{"formula": "amorphous Al2O3 with 7.2 OH/nm²", "case": "reaction C2H5S* + H* → EtSH at a full inhibitor layer of ethanethiol (bound by EtSH + OH* → C2H5S* + H2O; 4.5 per nm²), 1.11 nm² cell", "xc": "HSE06-D3(BJ)//r2SCAN+rVV10", "remark": "r2SCAN+rVV10 missed its lab check on layers' densities and losses; an unconfirmed saddle; one patch of a glass that a learned potential made; the slab has a lower form", "activation barrier [eV]": 0.90}
{"formula": "hydroxylated m-ZrO2(-111) with 4.5 × 10¹⁴ bridging OH/cm²", "case": "reaction O-H* + Ru(EtCp)2 → O-Ru(EtCp)* + EtCpH (Ru(EtCp)2 = bis(ethylcyclopentadienyl)ruthenium), 1.33 nm² cell", "xc": "optB88-vdW//r2SCAN+rVV10", "remark": "r2SCAN+rVV10 missed its lab check on barriers", "ΔE‡ (from the adsorbed state) [eV]": 1.68, "ΔETS (vs. separated reactants) [eV]": 0.53}